At the r2SCAN level, cubic GaN, doped with 10^15.8 cm⁻³ Mg, grown at 900 °C with anion share 1 and 10^0 bar of hydrogen, annealed at 800 °C (remark: hydrogen from H2 or its compound with the anion, whichever gives it the lower chemical potential) shows a Fermi level EF at T = 300 K of 0.250 eV and an acceptor energy level of 0.127 eV.
At the r2SCAN level, a crystal of GeO2 with aluminum doping of 10^15 per cm³, thermally annealed at 1000 °C following 1010 °C growth at anion share 1 under hydrogen at 10^0 bar (remark: hydrogen from H2 or its compound with the anion, whichever gives it the lower chemical potential) shows a Fermi level EF at T = 300 K of 0.275 eV, a base-10 logarithm of the equilibrium solubility in cm⁻³ of 20.48 and a supersaturation in energy terms of -2.36 eV.
According to r2SCAN, cubic GaN:Mg containing 20% cubic AlN (dopant concentration 10^18.5 cm⁻³, growth temperature 1200 °C, anion share 1, hydrogen pressure during growth 10^−2 bar, annealing temperature 600 °C) (remark: hydrogen from H2 or its compound with the anion, whichever gives it the lower chemical potential) has a Fermi level EF at T = 300 K of 0.130 eV.
According to HSE (33% exact exchange) defect energies in mass-action equations, a crystal of ZnO with lithium doping of 10^16.5 per cm³, thermally annealed at 950 °C following 1200 °C growth at anion share 0.85 under hydrogen at 10^0 bar (remark: hydrogen from H2 or its compound with the anion, whichever gives it the lower chemical potential) has a Fermi level EF at T = 300 K of 0.495 eV, a log10(compensating charge concentration [cm^-3]) of 15.77, a base-10 logarithm of the equilibrium solubility in cm⁻³ of 20.54 and a supersaturation in energy terms of -1.03 eV.